Simulation summary

hybrid DFT (HSE06) run on MnNaO5P (P-1, #2), +4.5% shear strain between [001] and [010] finished: calculated Eg = 2.34 eV
DFT (PBEsol) run on Co2MnPd5 (Cmmm, #65) finished: electronic DOS in a window of about ±0.2 eV centered on the Fermi energy = 0.962 states/eV per atom, spin polarisation in the vicinity of the Fermi level = -57.49 %, max. atomic spin moment ms = 3.627 Bohr magnetons
DFT (r2SCAN) run on Al3AsGaSb3 (P3m1, #156), +2% biaxial strain in the (10-10) plane finished: volume = 28.7 Å³/atom
DFT (PBEsol) run on S4Sc5Se (Immm, #71), -1% uniaxial strain along [100] finished: volume = 17.5 Å³/atom
rev-vdW-DF2 run on HfMoS10Ti3 (P3m1, #156) finished: electronic DOS in a window of about ±0.4 eV centered on the Fermi energy = 0.310 states/eV per atom
r²SCAN+rVV10 run on AsInSSe2 (P3m1, #156) finished: volume = 23.4 Å³/atom
MGGAC run on Cu4HfSc5 (P4/mmm, #123) finished: calculated Eg = 0.00 eV
WC run on ZnCdSe2 (R3m) finished: volume = 25.8 Å³/atom
MACE-MPA-0 (machine-learned potential) run on Al4Hf5 (P63/mcm, #193) finished: volume = 19.2 Å³/atom
rev-vdW-DF2 run on MoS2Se2Te2W2 (P3m1, #156) finished: ΔEf = -0.53 eV per atom
HSE03 run on Bi2S3SbSc6 (C2/m, #12), on the lattice of Sc6Bi2SbSe3 finished: calculated Eg = 0.00 eV
MACE-MPA-0+D3(BJ) (machine-learned potential) run on CH3BCl5NSi (P21/m, #11) finished: ΔEf = -0.97 eV per atom
MACE-MPA-0 (machine-learned potential) run on CdO5Zn4 (Immm, #71) finished: volume = 10.9 Å³/atom
PET-OMat-S (machine-learned potential) run on AgPdSn6 (R-3, #148) finished: Voigt–Reuss–Hill shear modulus = 13.41 GPa, Young's modulus (Voigt–Reuss–Hill average) = 37.06 GPa, elastic constant C11 = 76.69 GPa, elastic constant C12 = 54.35 GPa, elastic constant C13 = 34.43 GPa, elastic constant C33 = 74.74 GPa
r²SCAN+rVV10 run on Cr2KO8RbSr (R3m, #160) (remark: doubtful) finished: direction-averaged hole mass mh (harmonic mean) = 2.621 m₀
DFT (PBEsol) run on Ca3FeN3 (Cmcm, #63) finished: mass density = 3.526 g/cm^3, ⟨dNN⟩ = 2.016 angstrom, a-axis length = 8.339 angstrom, lattice constant b = 9.941 angstrom, c-axis length = 4.956 angstrom, mean Fe-site bond distance (CN = 3) = 1.764 angstrom